Computed values

## F diffusion along the coincidence-site-lattice interface between Rh(111) and N-terminated WC-structured TaN(0001), commensurate 16:13 interface supercell, rotated 13.9°, TaN strained 1.5%/1.5%
DFT-r2SCAN results
remark: this method missed its lab check; an idealized interface
excess energy of F on a substitutional site over the most favorable F configuration there: 0.10 eV
energy of the F–vacancy complex on Rh sites above the most stable F configuration there: 0.00 eV